Calculated properties

Crystal, Space group, Functional, Computed band gap [eV], observed
YBO3, Pnma, HSE06, 6.54, -
Cu2Sc2O5, "Pna21, no. 33", HSE06, 3.51, -
Zn4SeS3, "R3m, no. 160", HSE06, 2.72, -
cubic Sb2O3, -, HSE06, 4.14, band gap 4.2 eV (senarmontite)
Ba3Br4Cl2, "P1, no. 1", HSE06, 5.49, -
Rb2Ba2O3, "C2/m, no. 12", r2SCAN, 1.20, -
Sb3Te2S, "P-3m1, no. 164", HSE06, 0.00, -
HgMoO4, "I41/a, no. 88", HSE06, 3.03, -
Na8As2Te, "R-3m, no. 166", HSE06, 1.06, -
AlPS4, "P-42c, no. 112", HSE06, 3.73, -
Li2(NH3)8Te2, "P-1, no. 2", HSE06, 2.39, -
SrSiF6, "R-3m, no. 166", HSE06, 10.20, -